Simulation summary

DD-RSH-CAM gives Zn_Ge in rutile germanium dioxide (remark: a charge may not be stable) a ZPL (e⁻ capture at q = -1) of 3.74 eV, a structural relaxation energy after a defect of charge -1 captures an electron of 0.75 eV, a mean phonon energy of the q → q − 1 electron-capture transition with q = -1 of 81 meV, a Huang–Rhys factor (lower bound) for electron capture in the -1 charge state of 9.3, a classical NMP barrier (e⁻ capture, initial charge state -1) of 2.96 eV and a PL band maximum ħω_max for radiative capture of a CBM electron in charge state -1 of 2.99 eV.
HSE06 predicts that Cr_B in zinc-blende boron arsenide (remark: this method missed its lab check on levels) has a zero-phonon line (ZPL) for hole capture at q = -1 of 1.31 eV, a Franck-Condon shift d_FC for capture of a hole by a center of charge -1 of 0.11 eV, an average phonon energy ⟨ħω⟩ for hole trapping at a defect of charge -1 of 52 meV, a lower bound on the HR factor for hole capture at charge -1 of 2.1, a classical activation energy for non-radiative capture of a hole by the defect with charge -1 of 3.28 eV and a luminescence band maximum for radiative capture of a hole by the defect with charge -1 of 1.20 eV.
DD-RSH-CAM predicts that B_Mo in rhombohedral molybdenum disulfide (remark: this method missed its lab check on levels) has a ZPL (e⁻ capture at q = 0) of 1.10 eV, a structural relaxation energy after a defect of charge 0 captures an electron of 0.08 eV, a PL band maximum ħω_max for radiative capture of a CBM electron in charge state 0 of 1.02 eV and an emission FWHM at room temperature for electron capture in charge state 0 of 0.15 eV.
r2SCAN with HSE06 band edges + a polaron self-interaction correction gives Ba on Si's site in α-Si3N4 in P31c (on the 6c site with 4 N neighbours at a mean 1.74 Å) (remark: a charge may not be stable) a ZPL (e⁻ capture at q = -1) of 2.95 eV, a structural relaxation energy after a defect of charge -1 captures an electron of 0.86 eV, a mean phonon energy of the q → q − 1 electron-capture transition with q = -1 of 89 meV, a Huang–Rhys factor (lower bound) for electron capture in the -1 charge state of 9.7, a classical NMP barrier (e⁻ capture, initial charge state -1) of 1.26 eV and an emission FWHM at room temperature for electron capture in charge state -1 of 0.67 eV.
DD-RSH-CAM predicts that F on O's site in cubic Y2O3 in Ia-3 (remark: a lower state may be missing; this method missed its lab check on levels) has a zero-phonon line (ZPL) for hole capture at q = 0 of 6.11 eV, a Franck-Condon shift d_FC for capture of a hole by a center of charge 0 of 1.36 eV, an average phonon energy ⟨ħω⟩ for hole trapping at a defect of charge 0 of 52 meV, a lower bound on the HR factor for hole capture at charge 0 of 26.2, a classical activation energy for non-radiative capture of a hole by the defect with charge 0 of 4.13 eV and a luminescence band maximum for radiative capture of a hole by the defect with charge 0 of 4.75 eV.
HSE06 gives Au_Hf in ordered Hf0.5Zr0.5O2 in Cmmm a zero-phonon line (ZPL) for hole capture at q = -2 of 2.77 eV, a Franck-Condon shift d_FC for capture of a hole by a center of charge -2 of 1.31 eV, an average phonon energy ⟨ħω⟩ for hole trapping at a defect of charge -2 of 68 meV, a lower bound on the HR factor for hole capture at charge -2 of 19.2, a classical activation energy for non-radiative capture of a hole by the defect with charge -2 of 0.41 eV and a luminescence band maximum for radiative capture of a hole by the defect with charge -2 of 1.46 eV.
r2SCAN with HSE06 band edges predicts that Cl_i in zinc orthostannate in P4_122 (remark: a lower state may be missing) has a zero-phonon line (ZPL) for hole capture at q = -1 of 2.35 eV, a Franck-Condon shift d_FC for capture of a hole by a center of charge -1 of 1.06 eV, an average phonon energy ⟨ħω⟩ for hole trapping at a defect of charge -1 of 35 meV, a lower bound on the HR factor for hole capture at charge -1 of 30.4, a classical activation energy for non-radiative capture of a hole by the defect with charge -1 of 0.39 eV and an emission bandwidth at room temperature for hole capture by a center of charge -1 of 0.59 eV.
r2SCAN with HSE06 band edges predicts that Ti_i in LiNbO3-type lithium tantalate (remark: a lower state may be missing; the guest may have taken a host atom's site) has a zero-phonon line (ZPL) for hole capture at q = +3 of 3.89 eV, a Franck-Condon shift d_FC for capture of a hole by a center of charge +3 of 1.04 eV, an average phonon energy ⟨ħω⟩ for hole trapping at a defect of charge +3 of 74 meV, a lower bound on the HR factor for hole capture at charge +3 of 14.0, a classical activation energy for non-radiative capture of a hole by the defect with charge +3 of 1.96 eV and an emission bandwidth at room temperature for hole capture by a center of charge +3 of 0.69 eV.
r2SCAN with HSE06 band edges gives Co on In's site in InAl7N8 in Cm (an ordered alloy) (remark: this method missed its lab check on levels) a zero-phonon line (ZPL) for hole capture at q = -1 of 2.46 eV, a Franck-Condon shift d_FC for capture of a hole by a center of charge -1 of 0.52 eV, an average phonon energy ⟨ħω⟩ for hole trapping at a defect of charge -1 of 84 meV, a lower bound on the HR factor for hole capture at charge -1 of 6.1, a classical activation energy for non-radiative capture of a hole by the defect with charge -1 of 1.81 eV and an emission bandwidth at room temperature for hole capture by a center of charge -1 of 0.51 eV.
HSE06 gives Fe_Cu in cuprous oxide in Pn-3m (remark: this method missed its lab check on levels) a ZPL (e⁻ capture at q = +1) of 1.05 eV, a structural relaxation energy after a defect of charge +1 captures an electron of 0.08 eV, a PL band maximum ħω_max for radiative capture of a CBM electron in charge state +1 of 0.96 eV and an emission FWHM at room temperature for electron capture in charge state +1 of 0.16 eV.
r2SCAN with HSE06 band edges gives H_i in calcium fluoride in Fm-3m a zero-phonon line (ZPL) for hole capture at q = -1 of 5.74 eV, a Franck-Condon shift d_FC for capture of a hole by a center of charge -1 of 2.11 eV, an average phonon energy ⟨ħω⟩ for hole trapping at a defect of charge -1 of 46 meV, a lower bound on the HR factor for hole capture at charge -1 of 45.9, a classical activation energy for non-radiative capture of a hole by the defect with charge -1 of 1.57 eV and an emission bandwidth at room temperature for hole capture by a center of charge -1 of 0.87 eV.
HSE06 predicts that Hf_Al in CuAu-ordered Ga0.5Al0.5As in P-4m2 (ordered alloy) (remark: this method missed its lab check on levels) has a zero-phonon line (ZPL) for hole capture at q = 0 of 1.45 eV, a Franck-Condon shift d_FC for capture of a hole by a center of charge 0 of 0.09 eV, a luminescence band maximum for radiative capture of a hole by the defect with charge 0 of 1.36 eV and an emission bandwidth at room temperature for hole capture by a center of charge 0 of 0.16 eV.
DD-RSH-CAM gives C_B in h-boron nitride (remark: this method missed its lab check on levels) a zero-phonon line (ZPL) for hole capture at q = 0 of 4.25 eV, a Franck-Condon shift d_FC for capture of a hole by a center of charge 0 of 0.48 eV, an average phonon energy ⟨ħω⟩ for hole trapping at a defect of charge 0 of 168 meV, a lower bound on the HR factor for hole capture at charge 0 of 2.9, a classical activation energy for non-radiative capture of a hole by the defect with charge 0 of 7.32 eV and a luminescence band maximum for radiative capture of a hole by the defect with charge 0 of 3.77 eV.
HSE06 gives La_Si in 4H-silicon carbide (2a site, CN = 4 (C), d_avg = 1.88 Å) (remark: not checked against measurements) a ZPL (e⁻ capture at q = 0) of 2.07 eV, a structural relaxation energy after a defect of charge 0 captures an electron of 0.46 eV, a mean phonon energy of the q → q − 1 electron-capture transition with q = 0 of 69 meV, a Huang–Rhys factor (lower bound) for electron capture in the 0 charge state of 6.7, a classical NMP barrier (e⁻ capture, initial charge state 0) of 1.40 eV and a PL band maximum ħω_max for radiative capture of a CBM electron in charge state 0 of 1.61 eV.
r2SCAN with HSE06 band edges predicts that Cu_Ta in B-tantalum pentoxide (remark: this method missed its lab check on levels) has a ZPL (e⁻ capture at q = -2) of 2.44 eV, a structural relaxation energy after a defect of charge -2 captures an electron of 0.86 eV, a mean phonon energy of the q → q − 1 electron-capture transition with q = -2 of 79 meV, a Huang–Rhys factor (lower bound) for electron capture in the -2 charge state of 10.8, a classical NMP barrier (e⁻ capture, initial charge state -2) of 0.73 eV and an emission FWHM at room temperature for electron capture in charge state -2 of 0.64 eV.
HSE06 gives W_Hf in 1T-hafnium disulfide in P-3m1 a zero-phonon line (ZPL) for hole capture at q = -1 of 1.11 eV, a Franck-Condon shift d_FC for capture of a hole by a center of charge -1 of 0.38 eV, an average phonon energy ⟨ħω⟩ for hole trapping at a defect of charge -1 of 34 meV, a lower bound on the HR factor for hole capture at charge -1 of 11.4, a classical activation energy for non-radiative capture of a hole by the defect with charge -1 of 0.34 eV and a luminescence band maximum for radiative capture of a hole by the defect with charge -1 of 0.73 eV.